Compound  Symmetry  Case  Theory  Result
orthorhombic In₂AlAs₂Sb  #44  -3% uniaxial strain along [001], other dimensions held  GGA-PBEsol  theoretical smallest valence-to-conduction band gap at the same k-point 0.192 eV
VN  Fm-3m  on the lattice of NbN  DFT-LDA  net magnetization 0.26 Bohr magnetons per atom
orthorhombic BaHgFeAs₂  #22  -  GGA-PBE  maximum spin magnetic moment on a single atom 2.897 μ_B
trigonal PdNiSi  #156  +1.5% uniaxial strain along [1-100]  GGA-PBEsol  lattice parameter a 3.983 angstrom; lattice constant c 5.561 angstrom; density 8.490 g/cm^3; mean nearest-neighbor separation 2.349 angstrom; d_min(Ni–first shell) 2.232 angstrom; first-shell Ni bond distance (max.) 2.926 angstrom